Compound & Space group & Method & Maximum phonon wavenumber [1/cm] & Highest Γ-point LO phonon wavenumber [1/cm] & Mean vibrational frequency [1/cm] & Debye temperature from the mean phonon frequency [K] & Widest phononic band gap [1/cm] & Vibrational zero-point energy [meV atom⁻¹] \\
\hline
Al₂(Se₂O₅)(SeO₃)₂ & Pc & r²SCAN & 918 & 918 & 410 & 787 & 10 & 76.3 \\